ZrIrGe in Pnma by rev-vdW-DF2 => volume 16.9 Å³ per atom
Ga₅Al₂N₅As₂ in Cm by DFT (PBEsol) => volume 13.7 Å³ per atom
MnHfF6 in R-3 by r2SCAN meta-GGA => volume 16.1 Å³ per atom
La₃Ru₂Cu₄ in C2/m by optB88-vdW => volume 21.4 Å³ per atom
CaHgO2 in C2/m by r2SCAN meta-GGA => volume 17.2 Å³ per atom
NiIn₂ in Fm3̄m by r2SCAN meta-GGA => volume 19.5 Å³ per atom
Co2Ag in P-3m1 by DFT (PBEsol) => volume 12.6 Å³ per atom
Ba₂Ru₃O₁₀ in C2/m by DFT (PBEsol) => volume 13.8 Å³ per atom
Au₅Cu₆Zn in Immm by DFT (PBEsol) => volume 14.0 Å³ per atom
LaZnSi in I-4m2 by DFT (PBEsol) => volume 21.6 Å³ per atom
Li₄H₁₆AsP₃C₄O₁₂ in P1 by rVV10 (remark: doubtful: the cell isn't fully relaxed) => volume 10.1 Å³ per atom
MnNiFe₆Co₆ in Amm2 by MEAM (force field) => volume 11.4 Å³ per atom